Simulation summary

formula  space group  case  functional  result
AuGe4  Ccce  +2.4% biaxial strain in the (010) plane  r2SCAN meta-GGA  distance from Ge to its farthest first-shell neighbor 2.725 angstrom
MoTiGe  Pnma  uniaxial strain ε = +2% along [010]  r2SCAN meta-GGA  distance from Ge to its farthest first-shell neighbor 2.818 angstrom; mean strain normal to the load axis -0.632 %